| Compound | Symmetry | Functional | ΔE_f [eV atom⁻¹] |
|---|---|---|---|
| Gd3Ag4Pb4 | C2/m, #12 | PBE+U | -0.30 |
| Ba3ZrSn2O9 | P-3m1, #164 | r2SCAN | -2.86 |